HSE predicts that lithium on the magnesium site (LiMg) in MgO (charge +1, spin 1, about Cs symmetry, nucleus: O with 5 Mg at 2.07 to 2.15 Å and 1 Li at 2.15 Å, 2.94 Å from the atom with the most spin) (remark: HSE06, which gave the structure, may spread the hole too far) has a p-orbital spin population in the atom's PAW sphere of 0.178 electrons. HSE predicts that a pair made of the copper interstitial and barium on the hafnium site (Cu(i)–Ba(Hf)) in baddeleyite-type HfO2 (charge 0, spin 1/2, about C1 symmetry, nucleus: O with 1 Cu at 1.93 Å and 3 Hf at 2.11 to 2.22 Å, 1.93 Å from the atom with the most spin) has a p-orbital spin population in the atom's PAW sphere of 0.079 electrons. HSE predicts that a pair made of titanium on the aluminum site and oxygen on the nitrogen site (TiAl–ON) in AlN (charge -1, spin 3/2, about C1 symmetry, nucleus: N with 4 Al at 1.85 to 1.91 Å, 3.51 Å from the atom with the most spin) has a p-orbital spin population in the atom's PAW sphere of 0.039 electrons. HSE predicts that a pair made of the hydrogen interstitial and lanthanum on the hafnium site (H(i)–La(Hf)) in zircon-type HfSiO4 (charge +2, spin 1, about C1 symmetry, nucleus: O with 1 Si at 1.65 Å and 1 Hf at 2.09 Å, with the most spin) (remark: the defect's images may have set the spin's place) has a p-orbital spin population in the atom's PAW sphere of 0.475 electrons. HSE gives La on Zr's site next to La on Zr's site in HfZrO4 (Pc) (polar orthorhombic phase, Hf and Zr in alternate (001) planes, charge -1, spin 1/2, about C1 symmetry, nucleus: O with 1 O at 2.06 Å, 2 Hf at 2.17 to 2.36 Å and 2 Zr at 2.23 to 2.27 Å, 2.06 Å from the atom with the most spin) (remark: this charge is never the stable one) a p-orbital spin population in the atom's PAW sphere of 0.348 electrons. HSE gives Ti on La's site in hexagonal La2O3 (P-3m1) (charge 0, spin 1/2, about Cs symmetry, nucleus: O with 1 Ti at 1.91 Å and 3 La at 2.50 to 2.58 Å, 1.91 Å from the atom with the most spin, mean of 2 alike) a p-orbital spin population in the atom's PAW sphere of -0.011 electrons. HSE predicts that a pair made of sulfur on the oxygen site and carbon on the oxygen site (SO–CO) in α-quartz SiO2 (P3_221) (charge +1, spin 1/2, about C1 symmetry, nucleus: O with 2 Si at 1.58 to 1.63 Å, 3.98 Å from the atom with the most spin) has a p-orbital spin population in the atom's PAW sphere of 0.009 electrons. HSE predicts that a pair made of lanthanum on the zirconium site and chlorine on the oxygen site (LaZr–ClO) in baddeleyite (ZrO2) (charge +1, spin 1/2, on the O site with 3 Zr at a mean 2.09 Å, about C1 symmetry, nucleus: O with 3 Zr at 2.03 to 2.18 Å, 2.65 Å from the atom with the most spin) (remark: this charge is never the stable one) has a p-orbital spin population in the atom's PAW sphere of 0.038 electrons. HSE gives a pair made of silicon on the gallium site and carbon on the oxygen site (SiGa–CO) in β-Ga2O3 (charge 0, spin 1/2, on the Ga site with 4 O at a mean 1.84 Å and the O site with 3 Ga at a mean 1.87 Å, about C1 symmetry, nucleus: O with 1 Si at 1.67 Å and 2 Ga at 2.01 to 2.06 Å, 2.8 Å from the atom with the most spin) a p-orbital spin population in the atom's PAW sphere of 0.017 electrons. HSE gives Al on In's site next to N on O's site in bixbyite In2O3 (Ia-3) (charge 0, spin 1/2, on the In site with 6 O at a mean 2.18 Å, about C1 symmetry, nucleus: N with 1 Al at 2.01 Å and 3 In at 2.16 to 2.47 Å, part of the defect and with the most spin) a p-orbital spin population in the atom's PAW sphere of 0.519 electrons. HSE predicts that a pair made of a native oxygen interstitial and yttrium on the aluminum site (O(i)–Y(Al)) in alpha-Al2O3 (charge +2, spin 1, about C1 symmetry, nucleus: O with 3 Al at 1.90 to 2.17 Å, 1 O at 2.08 Å and 1 Y at 2.35 Å, 4.87 Å from the atom with the most spin) has a p-orbital spin population in the atom's PAW sphere of 0.492 electrons. HSE predicts that a pair made of indium on the gallium site and beryllium on the gallium site (InGa–BeGa) in GaN (charge 0, spin 1/2, about C1 symmetry, nucleus: Be with 3 N at 1.68 to 1.72 Å, part of the defect, 2.67 Å from the atom with the most spin) has a p-orbital spin population in the atom's PAW sphere of -0.002 electrons.